Task: estimate the r2SCAN+rVV10 result for Li2Si2O5·10H2O in Cc.
Answer: net magnetization 0.00 Bohr magnetons per atom

Q: What does DFT-r2SCAN give for Li3GeS2 in P-3m1?
A: The net magnetization is 0.00 Bohr magnetons per atom.

Q: What does r2SCAN+U+rVV10 give for Ag2VO(SO4)2 in Cc (remark: the magnetic order is undecided)?
A: The net magnetization is 0.07 Bohr magnetons per atom.

Q: What does r2SCAN+rVV10 give for Ni3TiTe5 in P-1?
A: The net magnetization is 0.00 Bohr magnetons per atom.

Task: estimate the r2SCAN+rVV10 result for Mn2CrSbS6 in C2/c (remark: the magnetic order is undecided).
Answer: net magnetization 0.70 Bohr magnetons per atom

Task: estimate the DFT-r2SCAN result for Ti2AuGa in P42/mmc.
Answer: net magnetization 0.00 Bohr magnetons per atom

Q: What does DFT-r2SCAN give for NiRhSe4 in Pca21?
A: The net magnetization is 0.00 Bohr magnetons per atom.

Q: What does DFT-r2SCAN give for Hf2Se3 in Cc?
A: The net magnetization is 0.00 Bohr magnetons per atom.